Computed values

OFR2 gives an As-on-Si substitution (4-fold site) in Sr2Cu4ZnSi3 (C222, #21) (substitution level 1/9) a DOS within ~0.4 eV of EF of 0.410 states/eV per atom.

PBEsol gives CrN (I4/m, #87) a DOS within ~0.4 eV of EF of 0.714 states/eV per atom.

r²SCAN+SOC predicts that Ti3Te (Pm-3n, #223) has a DOS within ~0.4 eV of EF of 1.280 states/eV per atom.

optPBE-vdW gives a neutral Cu-on-Ag antisite in Sc4Pt2AgCu (R-3m, #166) (32-atom simulation cell) a DOS within ~0.4 eV of EF of 0.722 states/eV per atom.

r²SCAN gives MgHf2Pd9 (P4/mmm, #123) a DOS within ~0.4 eV of EF of 0.487 states/eV per atom.

OFR2 gives CuMoO4-III (P-1) (remark: not the ground state) a DOS within ~0.4 eV of EF of 0.127 states/eV per atom, a spin polarization near EF of -4.61 % and a largest local magnetic moment (spin contribution) of 0.605 Bohr magnetons.

LDA gives SrCaIrAuIn4 (P1, #1) a DOS within ~0.4 eV of EF of 0.462 states/eV per atom.

PBEsol gives a neutral Cu-on-Ir antisite (next to 12 Ir) in Ir3Cu (P4/mmm, #123) (32-atom simulation cell) a DOS within ~0.4 eV of EF of 0.872 states/eV per atom.